film of Ca (100) [Fm-3m] on TaN (100) [Fm-3m]; r2SCAN+rVV10; ideal work of separation 1.39 J/m^2; shortest distance across the interface 2.38 angstrom; contact potential difference -0.242 eV